{"formula": "chalcopyrite silver indium diselenide", "sg": "I-42d", "case": "(110) facet, 8.8 Å film", "xc": "r²SCAN", "avg. NN distance r_NN [Å]": 2.565, "slab thickness between the outermost nuclei [Å]": 7.506, "shortest nearest-neighbor distance [Å]": 2.495}
{"formula": "MnTiSb2", "sg": "P-3m1", "case": "(11-20) facet, 8.0 Å film", "xc": "GGA-PBE", "avg. NN distance r_NN [Å]": 2.710, "slab thickness between the outermost nuclei [Å]": 6.343, "shortest nearest-neighbor distance [Å]": 2.687}
{"formula": "In6Te3Se2S", "case": "nanosheet", "xc": "r²SCAN", "avg. NN distance r_NN [Å]": 2.686, "out-of-plane distance between the outermost atoms [Å]": 5.827, "unit-cell parameter a [Å]": 4.168, "b lattice parameter [Å]": 21.50, "Se–neighbour distance averaged over the 3 closest atoms [Å]": 2.669, "S–neighbour distance averaged over the 3 closest atoms [Å]": 2.560}
{"formula": "1T-PtSSe", "case": "nanosheet, 3 layers", "xc": "PBE+D3(BJ)", "avg. NN distance r_NN [Å]": 2.447, "out-of-plane distance between the outermost atoms [Å]": 12.15, "average spacing between neighboring layers [Å]": 4.807}
{"formula": "AgAl6", "sg": "C2/m", "case": "(100) surface, 8.7 Å film", "xc": "GGA-PBEsol", "avg. NN distance r_NN [Å]": 2.747, "slab thickness between the outermost nuclei [Å]": 7.735, "shortest nearest-neighbor distance [Å]": 2.725}
{"formula": "CoAg", "sg": "R-3m", "case": "(11-20) facet, 9.3 Å film", "xc": "GGA-PBEsol", "avg. NN distance r_NN [Å]": 2.487, "slab thickness between the outermost nuclei [Å]": 8.304, "shortest nearest-neighbor distance [Å]": 2.263}
{"formula": "ordered Mg0.5Cd0.25Zn0.25O", "sg": "Cm", "case": "(010) facet, 5.1 Å film", "xc": "GGA-PBE", "avg. NN distance r_NN [Å]": 1.954, "slab thickness between the outermost nuclei [Å]": 3.613, "shortest nearest-neighbor distance [Å]": 1.887}
{"formula": "211 MAX phase vanadium aluminum carbide", "case": "(10-10) facet, 5.0 Å film", "xc": "GGA-PBE", "avg. NN distance r_NN [Å]": 2.160, "slab thickness between the outermost nuclei [Å]": 6.285, "shortest nearest-neighbor distance [Å]": 1.992}
{"formula": "Pd4S (tetrapalladium sulfide)", "sg": "P-421c", "case": "(100) facet, 10.2 Å film", "xc": "r²SCAN", "avg. NN distance r_NN [Å]": 2.309, "slab thickness between the outermost nuclei [Å]": 9.154, "shortest nearest-neighbor distance [Å]": 2.261}
{"formula": "Ni3Sn4", "sg": "C2/m", "case": "(001) surface, 9.9 Å film", "xc": "LDA", "avg. NN distance r_NN [Å]": 2.511, "slab thickness between the outermost nuclei [Å]": 8.032, "shortest nearest-neighbor distance [Å]": 2.441}
{"formula": "ordered Hf0.5Zr0.5Se3", "case": "nanosheet", "xc": "GGA-PBEsol", "avg. NN distance r_NN [Å]": 2.547, "out-of-plane distance between the outermost atoms [Å]": 6.138, "unit-cell parameter a [Å]": 3.709, "b lattice parameter [Å]": 5.339, "Zr–neighbour distance averaged over the 8 closest atoms [Å]": 2.754, "Hf–neighbour distance averaged over the 8 closest atoms [Å]": 2.744}
{"formula": "fcc gold", "case": "(111) facet, 18.8 Å film", "xc": "GGA-PBEsol", "avg. NN distance r_NN [Å]": 2.893, "slab thickness between the outermost nuclei [Å]": 16.55, "shortest nearest-neighbor distance [Å]": 2.889}
{"formula": "CrMo3C2N2", "sg": "P-6m2", "case": "(11-20) facet, 7.1 Å film", "xc": "GGA-PBEsol", "remark": "doubtful", "avg. NN distance r_NN [Å]": 2.028, "slab thickness between the outermost nuclei [Å]": 5.669, "shortest nearest-neighbor distance [Å]": 1.863}
{"formula": "CrPS4 (chromium thiophosphate)", "sg": "C2/m", "case": "nanosheet, 1 layer", "xc": "rev-vdW-DF2", "avg. NN distance r_NN [Å]": 2.114, "out-of-plane distance between the outermost atoms [Å]": 3.678, "unit-cell parameter a [Å]": 7.207, "b lattice parameter [Å]": 10.85}
{"formula": "TaSe2", "sg": "P63/mmc", "case": "sheet, 2 layers", "xc": "PBE+D3(BJ)", "avg. NN distance r_NN [Å]": 2.597, "out-of-plane distance between the outermost atoms [Å]": 9.732, "average spacing between neighboring layers [Å]": 6.361}
{"formula": "SnBiSbTe4", "sg": "R3m", "case": "nanosheet, 1 layer", "xc": "rVV10", "avg. NN distance r_NN [Å]": 3.131, "out-of-plane distance between the outermost atoms [Å]": 11.38, "unit-cell parameter a [Å]": 4.437}
{"formula": "W3Mo2", "sg": "Fmmm", "case": "(010) surface, 4.4 Å film", "xc": "GGA-PBEsol", "avg. NN distance r_NN [Å]": 2.564, "slab thickness between the outermost nuclei [Å]": 2.137, "shortest nearest-neighbor distance [Å]": 2.496}
{"formula": "Ba2Mg", "sg": "I4/mcm", "case": "(101) facet, 5.6 Å film", "xc": "GGA-PBEsol", "avg. NN distance r_NN [Å]": 3.498, "slab thickness between the outermost nuclei [Å]": 3.682, "shortest nearest-neighbor distance [Å]": 3.279}
{"formula": "RuPdZnPb", "sg": "P4mm", "case": "(110) surface, 9.1 Å film", "xc": "GGA-PBEsol", "avg. NN distance r_NN [Å]": 2.633, "slab thickness between the outermost nuclei [Å]": 7.612, "shortest nearest-neighbor distance [Å]": 2.576}
{"formula": "WGeSi", "sg": "I4mm", "case": "(110) facet, 9.3 Å film", "xc": "GGA-PBE", "avg. NN distance r_NN [Å]": 2.560, "slab thickness between the outermost nuclei [Å]": 7.392, "shortest nearest-neighbor distance [Å]": 2.508}
{"formula": "Sn3H", "case": "nanosheet, with F for the outermost H", "xc": "GGA-PBE", "avg. NN distance r_NN [Å]": 2.401, "out-of-plane distance between the outermost atoms [Å]": 12.27, "substituent–host NN distance in the slab [Å]": 1.945}
{"formula": "B20 PtAl", "case": "(001) facet, 12.2 Å film", "xc": "r²SCAN", "avg. NN distance r_NN [Å]": 2.547, "slab thickness between the outermost nuclei [Å]": 10.43, "shortest nearest-neighbor distance [Å]": 2.499}
{"formula": "InBi (indium bismuthide)", "case": "thin film exposing the (110) face, about 10 Å thick, with P for the outermost Bi", "xc": "GGA-PBE", "avg. NN distance r_NN [Å]": 2.707, "out-of-plane distance between the outermost atoms [Å]": 6.852, "substituent–host NN distance in the slab [Å]": 2.567}
{"formula": "ZnTe (zinc telluride)", "sg": "F-43m", "case": "(110) facet, 6.5 Å film", "xc": "GGA-PBE", "avg. NN distance r_NN [Å]": 2.629, "slab thickness between the outermost nuclei [Å]": 4.704, "shortest nearest-neighbor distance [Å]": 2.614}
{"formula": "VNbO4", "sg": "P-421m", "case": "(100) surface, 7.0 Å film", "xc": "GGA-PBEsol", "avg. NN distance r_NN [Å]": 1.885, "slab thickness between the outermost nuclei [Å]": 6.724, "shortest nearest-neighbor distance [Å]": 1.829}
{"formula": "K2NiF4-type Sr2MnO4", "case": "(001) facet, 6.3 Å film", "xc": "GGA-PBE", "remark": "not the ground state", "avg. NN distance r_NN [Å]": 2.126, "slab thickness between the outermost nuclei [Å]": 3.885, "shortest nearest-neighbor distance [Å]": 1.918}
{"formula": "MoReS3Se", "sg": "Pm", "case": "nanosheet, 1 layer", "xc": "PBE+D3(BJ)", "avg. NN distance r_NN [Å]": 2.411, "out-of-plane distance between the outermost atoms [Å]": 3.471, "unit-cell parameter a [Å]": 3.128, "b lattice parameter [Å]": 5.493}
{"formula": "RuNiGe2", "sg": "P21", "case": "(001) facet, 9.5 Å film", "xc": "GGA-PBEsol", "avg. NN distance r_NN [Å]": 2.382, "slab thickness between the outermost nuclei [Å]": 8.920, "shortest nearest-neighbor distance [Å]": 2.339}
{"formula": "Fe2ZrSi2", "sg": "I4/mmm", "case": "(100) facet, 7.6 Å film", "xc": "GGA-PBEsol", "remark": "doubtful", "avg. NN distance r_NN [Å]": 2.348, "slab thickness between the outermost nuclei [Å]": 5.923, "shortest nearest-neighbor distance [Å]": 2.194}
{"formula": "TiGe2O6", "sg": "C222", "xc": "GGA-PBE", "remark": "doubtful", "avg. NN distance r_NN [Å]": 1.761, "Ge–neighbour distance averaged over the 4 closest atoms [Å]": 1.756}
{"formula": "CoPdSi2", "sg": "P21", "case": "(100) surface, 13.8 Å film", "xc": "GGA-PBEsol", "avg. NN distance r_NN [Å]": 2.363, "slab thickness between the outermost nuclei [Å]": 12.22, "shortest nearest-neighbor distance [Å]": 2.284}
{"formula": "ordered Zr0.5Ti0.5Si", "case": "thin film exposing the (100) face, about 10 Å thick (on the ordered crystal's own axes), with Hf for the outermost Zr", "xc": "GGA-PBEsol", "avg. NN distance r_NN [Å]": 2.551, "out-of-plane distance between the outermost atoms [Å]": 8.636, "substituent–host NN distance in the slab [Å]": 2.588}